- Cu2CrScO4 (C2/m): PBEsol mean atomic volume 11.6 Å³ per atom
- LaLuAg2Cu2Zn6 (Imm2), +1.6% biaxial strain in the (010) plane: r²SCAN distance from lutetium to the furthest atom in its first coordination sphere 3.043 Å, strain perpendicular to the (010) plane -1.342 %
- Sr2SeH2 (I4/mmm): r2SCAN+D3(BJ) (remark: without LO-TO splitting) highest optical phonon frequency at Γ 974 cm^-1
- MgLa2 (Cmcm): r²SCAN cell length a 3.971 Å, lattice parameter b 17.91 Å, lattice parameter c 5.727 Å, density ρ 4.926 g/cc, ⟨d_NN⟩ 3.429 Å, minimum first-shell coordination distance d_min of La 3.417 Å
- Hf2MnAu (P4/mmm): HSE06 E_f -0.02 eV/atom
- Cs3H2F (Immm), (001) in-plane biaxial strain of +1.5%, no out-of-plane cell relaxation: r²SCAN lowest zone-center optical phonon frequency (negative if imaginary) 37.60 cm^-1, orientationally averaged electronic relative permittivity ε_r,∞ 2.643, direction-averaged n(0) 1.626
- Hf2Ge (I4/mcm), (001) in-plane biaxial strain of -2%: PBEsol (remark: without LO-TO splitting) highest optical phonon frequency at Γ 262 cm^-1
- Sc2S3 (R-3c), (11-20) in-plane biaxial strain of +0.8%: PBEsol mean atomic volume 20.7 Å³ per atom